HSE06 hybrid DFT gives Al on C's site in C (space group Fd-3m) (charge +1, spin 1, about C3v symmetry, nucleus: C with 4 C at 1.53 to 1.54 Å, 3.73 Å from the atom with the most spin, mean of 6 alike) (remark: probably depends on the cell's size) an A(¹³C) principal value (smallest in magnitude) of 0.11 MHz, an intermediate-magnitude principal value of the ¹³C hyperfine tensor of 0.24 MHz, a largest-magnitude principal value of the ¹³C hyperfine tensor of 2.98 MHz and a core contribution to A_iso(¹³C) of -0.89 MHz.
HSE06 hybrid DFT gives a C interstitial complexed with a P-on-Si substitution in 4H-SiC (4H polytype, charge 0, spin 1/2, on the hexagonal site of Si, about Cs symmetry, nucleus: C with 4 Si at 1.85 to 1.91 Å, 2.67 Å from the atom with the most spin, mean of 2 alike) an A(¹³C) principal value (smallest in magnitude) of 18.1 MHz, an intermediate-magnitude principal value of the ¹³C hyperfine tensor of 18.3 MHz, a largest-magnitude principal value of the ¹³C hyperfine tensor of 25.2 MHz and a core contribution to A_iso(¹³C) of -1.65 MHz.